Computed values

According to r2SCAN+rVV10//rev-vdW-DF2, N2H4* dissociation to NH2NH* + H* on F/Ir(111) with 13.6 F atoms/nm² (1.03 nm² cell) (remark: the same calculation in rev-vdW-DF2 missed its lab check on clean surfaces' barriers) has an Ea from the adsorbed reactant of 2.51 eV, an activation energy of the reverse reaction from the separately adsorbed products of 1.17 eV and a TS energy shift, covered minus clean surface, gas-referenced of -1.29 eV.
According to r2SCAN + Landauer transport, Ta at the Σ3 (110) twist grain boundary in bcc Mo (substituting for Mo, 4.75 solute atoms per nm²) (remark: this method missed its lab check on pure metals' clean boundaries; the solute hardly binds there; the solute's site lies off the boundary plane; may not be converged) has an impurity-induced excess boundary resistance (resistance × area) of 0.11 fΩ m², a Sharvin-corrected specific resistance of 0.870 fΩ m², a R̄ of 50.2 % and a conductance per area from the Landauer formula of 0.5766 ×10¹⁵ S/m².
At the PBEsol on HSE06 geometries level, a native Si interstitial in diamond cubic silicon (charge +1, spin 1/2, about C3v symmetry, nucleus: Si with 5 Si at 2.35 to 2.52 Å, 2.52 Å from the atom with the most spin, mean of 3 alike) (remark: this charge is never the stable one) shows a spin density integrated over the atom's Voronoi cell of 0.030 electrons.
At the r2SCAN+rVV10 level, tetragonal (P42/nmc) HfO2 co-doped with 3.12 at.% Sc and 3.12 at.% Ta (cation basis) (stress-free, one quasi-random Hf30ScTaO64 cell) (remark: this method missed its lab check; the cell is held, and may deform if free; linear only in small fields; functionals disagree widely) shows a mean static k value at fixed strain of 86.1, a lowest principal static dielectric constant at constant strain of 17.5, an intermediate principal static dielectric constant at constant strain of 107.3 and a largest principal low-frequency dielectric constant, clamped (fixed strain) of 133.6.
According to transition-state theory on rev-vdW-DF2//r2SCAN+rVV10, the reaction O-H* + SiMe3(NMe2) → O-SiMe3* + HNMe2 (SiMe3(NMe2) = (dimethylamino)trimethylsilane) on OH-terminated amorphous SiO2 (4.1 OH nm⁻²) (1.45 nm² cell, gas at 10 Pa) (remark: this method missed its lab check on sticking probabilities; one patch of a glass that a learned potential made; the saddle may be that of another motion; the slab has a lower form) has a log10(net TOF / s⁻¹) at 150 °C, without competing reactions of 0.5, a log10(net TOF / s⁻¹) at 250 °C, without competing reactions of -0.2, a log10(net TOF / s⁻¹) at 350 °C, without competing reactions of -0.6 and a log10(net TOF / s⁻¹) at 450 °C, without competing reactions of -0.9.
According to PBE0-D3(BJ)//ωB97X-D3(BJ), the gas-phase dissociative electron attachment e⁻ + Ir(C4H6) → Ir⁻ + 1,3-C4H6 (ligand: butadiene) (remark: not checked against measurements) has a thermochemical threshold at 0 K of 0.85 eV.
According to RPBE//rev-vdW-DF2, CH3N(CH2)CH3* → N(CH3)2* + CH2* on Al-terminated θ-CuAl2(001) (remark: not checked against measurements) has a reaction energy with each species adsorbed separately of -0.82 eV.
According to optB88-vdW//rev-vdW-DF2, CH3CH adsorbed on W(110) (remark: the same calculation in rev-vdW-DF2 missed its lab check) has a formation energy referenced to gas-phase CH4 and H2 of 0.75 eV.
At the ωB97M-V//ωB97X-D3(BJ) level, the gas-phase dissociative ionization e⁻ + SnMe3(NMe2) → SnMe3 + NMe2⁺ + 2 e⁻ (remark: not checked against measurements; a ground state's spin is unsure; the ion is taken intact, though it has a lower isomer) shows a thermochemical threshold at 0 K of 11.53 eV.
At the r2SCAN meta-GGA level, Si at the W(001)/TiN(001) coincidence interface (most stable site, one solute atom per 0.80 nm², matched at 8:9 surface cells, rotated by 45°, TiN strained by -0.2% and -0.2%) (remark: an idealized interface, with no sites tried inside the TiN) shows a r_min(Si–W) measured from the solute of 2.54 Å, a r_min(Si–Ti) measured from the solute of 2.62 Å, a r_min(Si–N) measured from the solute of 3.18 Å, a Bader charge of solute Si of -0.65 e and a Si solute Voronoi volume of 15.5 Å³.
At the HSE06 hybrid DFT level, a Si DB backed by three C atoms near the 4H-SiC(11-20)/SiO2 interface (0.8 Å into the 4H-SiC from interface 1) (remark: one site in one model; this method failed its lab check) shows a (0/-1) charge transition level above the a-SiO2 VBM of 5.23 eV and an E_CBM(a-SiO2) − ε(0/-1) of 2.25 eV.
At the r2SCAN+rVV10//rev-vdW-DF2 level, CCHC adsorbed on Ru(0001) precovered with 3.9 O per nm² (1.02 nm² cell) (remark: the same calculation in rev-vdW-DF2 missed its lab check on clean surfaces) shows a formation energy referenced to gas-phase CH4 and H2 of 4.27 eV and a weakening of adsorption relative to the clean surface (positive if weaker) of 0.67 eV.
At the r2SCAN meta-GGA level, P on Hf's site in monoclinic HfO2 (space group P21/c) (in its lowest form at each charge) (remark: not checked against measurements) shows a lowest eigenvalue of the elastic dipole tensor in charge state -1, with the Fermi level at the VBM (positive for lattice expansion) of 0.7 eV, an elastic dipole tensor, middle principal component, q = -1, EF at VBM, positive if the defect expands the lattice of 7.1 eV and an elastic dipole tensor, max. principal value (q = -1, EF at VBM, > 0 for expansion) of 12.7 eV.
At the r2SCAN-D4//PBE0-D3(BJ) level, the gas-phase reaction SnBr4 + H2O → SnBr3(OH) + HBr (remark: not checked against measurements; the saddle lies below the separated products; the barrier from the reactants' complex may be much higher) shows an enthalpy of activation at 298 K (one step, relative to separated reactants) of 61.5 kJ/mol.
At the B2GP-PLYP-D3(BJ)//ωB97X-D3(BJ) level, the gas-phase dissociation ZrMeCl3 → ZrMeCl2 + Cl (remark: not checked against measurements) shows a bond strength (BDE, 0 K) of 5.16 eV.
According to HSE06 on r2SCAN geometries, a Zn atom (bonded to 4 O at 1.97 to 2.12 Å) in amorphous InGaZnO4 of low density (5.24 g/cm³) (defect-free, quenched sample 6) (remark: such values missed their lab check; a learned potential made the glass) has a ⁶⁷Zn NMR quadrupolar coupling parameter C_Q of 33.6 MHz.
At the LAK on r2SCAN geometries level, an O atom (bonded to 2 In and 2 Ga at 2.04 to 2.20 Å) in amorphous multicomponent oxide with In, Ga and Zn cations in a mole ratio of 3:2:1 (defect-free, quenched sample 2) (remark: such values missed their lab check; a learned potential made the glass) shows a ¹⁷O quadrupole coupling constant (C_Q) of -2.22 MHz.
At the transition-state theory on optB88-vdW//r2SCAN+rVV10 level, the reaction PhPO3H2 → PC6H6O3* + H* (PhPO3H2 = phenylphosphonic acid) on OH-terminated amorphous Al2O3 (7.2 OH nm⁻²) (1.11 nm² cell, gas at 10 Pa) (remark: r2SCAN+rVV10 missed its lab check on sticking probabilities; includes a surface proton's move; no saddle was found; one patch of a glass that a learned potential made; the product can fall back, so it assumes a further step that takes 1 s; the slab has a lower form) shows a log10(net TOF / s⁻¹) at 150 °C, without competing reactions of 4.3, a log10(net TOF / s⁻¹) at 250 °C, without competing reactions of 4.3, a log10(net TOF / s⁻¹) at 350 °C, without competing reactions of 4.2 and a log10(net TOF / s⁻¹) at 450 °C, without competing reactions of 2.7.
According to r2SCAN+rVV10, a Pca2_1 Hf0.5Zr0.5O2 (110) slab in vacuum (8 cation layers) (polar axis c, Hf and Zr in alternate planes, with 1 × (3 O replaced by 2 N) on each face per 37 Å² cell) (remark: not checked against measurements) has an average bond length d_avg of O coordinated to 3 metal atoms at the surface with lower E_vac of 2.14 Å and a mean Bader (AIM) charge per O atom bonded to 3 cations at the face whose vacuum level lies lower of -1.34 e.
According to one-shot HSE06 on r2SCAN+rVV10 orbitals and geometries, the 3-cation-layer unsupported (101) slab of anatase TiO2 (space group I41/amd) (bare) (remark: this method missed its lab check; the k-mesh can miss a band edge) has an ionization energy (IE) from the bulk VBM to the mean vacuum level of the two faces of 8.45 eV.
At the r2SCAN meta-GGA level, NiAl (space group Pm-3m) (under a constant hydrostatic pressure of 4 GPa, in tension along [111], other stresses relaxed, stress and strain counted from the hydrostatic state) shows a true tensile stress at 1% strain of 3.28 GPa, a true tensile stress at 2.5% strain of 7.69 GPa, a true tensile stress at 5% strain of 13.9 GPa, a true tensile stress at 7.5% strain of 18.7 GPa, a true tensile stress at 10% strain of 22.2 GPa and a true tensile stress at 12.5% strain of 24.8 GPa.
According to r2SCAN meta-GGA, an O atom (bonded to 2 In and 1 Ga at 1.79 to 2.12 Å) in amorphous In-Ga-Zn oxide (In:Ga:Zn = 2:2:1) (defect-free, quenched sample 4) (remark: such values missed their lab check; a learned potential made the glass) has a ¹⁷O quadrupole coupling constant (C_Q) of 5.67 MHz and a quadrupolar asymmetry parameter ηQ of 0.43.
At the unimolecular rate theory on PBE0-D3(BJ) level, gaseous RhCl(PF3)2 (10 Pa in 100 Pa of N2) (remark: the same calculation in ωB97M-V missed its lab check on main-group rates; faster routes may be missing) shows a lg(k_upper / s⁻¹) at 100 °C, one-step unimolecular decomposition, sum over channels of -10.6, a lg(k_upper / s⁻¹) at 200 °C, one-step unimolecular decomposition, sum over channels of -4.3, a lg(k_upper / s⁻¹) at 300 °C, one-step unimolecular decomposition, sum over channels of -0.1, a lg(k_upper / s⁻¹) at 400 °C, one-step unimolecular decomposition, sum over channels of 2.8 and a temperature where the upper bound to the summed rate of one-step unimolecular decomposition pathways equals 0.01 s⁻¹ of 250 °C.
According to r2SCAN ΔSCF on HSE06 geometries, an O atom (bonded to 1 H at 0.97 Å, 1 Ga at 1.86 Å and 1 Al at 2.06 Å; bonded to the added H; 0.7 Å into the amorphous InGaZnO4 from the interface) at an O vacancy with added 2 H (charge +4; 1.8 Å into the amorphous InGaZnO4 from the interface) in a stack of a-Al2O3/a-InGaZnO4 stack (remark: atoms' shifts narrowly missed their lab check; one small model of the interface; includes a wider rearrangement of the stack; atoms move off their sites; the passivant doesn't stay bonded at the defect; the defect has rebonded away from its first site) has a core-level shift (CLS) of O 1s from its mean binding energy inside the pristine (defect-free) amorphous InGaZnO4 of 3.04 eV.
At the r2SCAN meta-GGA level, polar orthorhombic (Pca21) Hf0.5Zr0.5O2 with Al on 3.12% of the cation sites and Ta on 3.12% of the cation sites (stress-free, one quasi-random Hf15Zr15AlTaO64 cell, uniform polarization reversal with the polar and spacer layers swapping roles) (remark: the same calculation in r2SCAN+rVV10 missed its lab check; another path to the same state is lower; real films switch at far lower fields) shows an intrinsic Ec from the steepest slope of the path (forward) of 9.8 MV/cm and an ideal coercive field from the steepest point of the switching energy profile, backward of 10.2 MV/cm.
At the HSE06//r2SCAN+rVV10 level, Si0.5Ge0.5(100)-(2×1), one Cl on each dimer atom, with 4.9 Cl nm⁻² subsequently substituted by F (1.23 nm² cell) (remark: a rebuilt layer, which a real surface needn't reach; one random arrangement of the alloy; r2SCAN+rVV10 missed its lab check on level shifts) shows a vacuum-level shift ΔE_vac from the unmodified surface, with the slab-interior potential as reference of -0.16 eV.
According to r2SCAN+rVV10, La–Al co-doped polar o-phase ZrO2 (Pca2_1) with La on 3.12% and Al on 3.12% of cation sites, compensated by vacancies on 1.56% of O sites (stress-free, one quasi-random Zr30LaAlO63 cell, single domain, axis 1 the long one and 3 along the polarization as counted from fluorite) has a clamped-ion piezoelectric coefficient e33 of 0.56 C/m2, an internal-relaxation part of the piezoelectric stress coefficient e33 of -2.37 C/m2 and an elastic stiffness coefficient C33, clamped-ion contribution of 404 GPa.
At the ωB97M-V level, the gas-phase reaction AsH2Br → AsH + HBr (remark: spin-contaminated) shows a modulus of the imaginary harmonic frequency of the transition structure of 587 1/cm, a dTS(As-H), breaking bond of 1.901 Å, a dTS(As-Br), breaking bond of 2.995 Å and a length of the incipient Br-H bond at the first-order saddle point of 1.545 Å.
At the HSE06 + one-dimensional multiphonon theory level, Pd substituting for Si in 4H-silicon carbide (space group P63mc) (on the hexagonal site of Si, net spin 2 μB at charge 0 and 3 μB at charge -1) (remark: other routes probably dominate; such values missed their lab check badly, and real capture can be far faster) shows a direct NMP electron capture cross section, 300 K, charge state 0 of 1.2e-22 cm², a direct NMP electron capture cross section, 150 K, charge state 0 of 8.2e-23 cm², a direct NMP electron capture cross section, 450 K, charge state 0 of 3.2e-22 cm², a Cn (300 K, direct multiphonon capture, defect charge q = 0 before capture) of 2.4e-15 cm³/s and an Eσ for electron capture near 300 K, initial charge state q = 0 of 0.04 eV.
At the r2SCAN meta-GGA level, an In atom (with a share of the trapped electrons; neighbours O at 2.12, 2.14, 2.22, 2.31 and 2.52 Å; nearest metal Ga at 2.60 Å; 4.31 Å from the defect) at interstitial H (charge -1; as a hydroxyl; nearest metals Ga at 2.4 Å, In at 2.5 Å, Ga at 2.8 Å, Ga at 2.9 Å and In at 3.0 Å) in amorphous multicomponent oxide with In, Ga and Zn cations in a mole ratio of 1:2:1 (remark: not checked against measurements; a learned potential made the glass; it may ionize in a larger cell; metals trap two of the electrons, and in HSE06 such forms are almost never as stable as charge +1; includes a lasting rearrangement of the glass; without the cell's charged background, about 0.2 eV higher per unit of positive charge; with the core hole its sign may differ) shows an In 1s binding energy shift without final-state effects, relative to the In average in the defect-free film of -0.35 eV and an initial-state In 1s core-level binding energy shift relative to the same atom in the defect-free structure of -0.32 eV.
At the r2SCAN meta-GGA level, an O atom (bonded to 3 In and 1 Ga; 3.92 Å from the defect) at interstitial H (charge -1; as a hydroxyl; nearest metals In at 2.4 Å, In at 2.6 Å, In at 2.7 Å, In at 2.8 Å and Ga at 3.1 Å) in amorphous In-Ga oxide (In:Ga = 2:1) (remark: not checked against measurements; a learned potential made the glass; metals trap two of the electrons, and in HSE06 such forms are almost never as stable as charge +1; without the cell's charged background, about 0.2 eV higher per unit of positive charge; with the core hole its sign may differ) shows an O 1s binding energy shift without final-state effects, relative to the O average in the defect-free film of 0.04 eV and an initial-state O 1s core-level binding energy shift relative to the same atom in the defect-free structure of -0.04 eV.
At the r2SCAN+rVV10 level, one He atom in phosphosilicate glass (PSG) with P:Si = 1:8 (Si32P4O74 model) (at one cell's lowest site, centred 3.04 Å from the nearest atom of the undisturbed glass, closest contact He to O 3.08 Å, at rest) (remark: the glass is a bond-switching model) shows an ω_harm of the guest (highest mode, fixed host) of 90 1/cm and a 2nd highest harmonic frequency from the guest-only partial Hessian of 70 1/cm.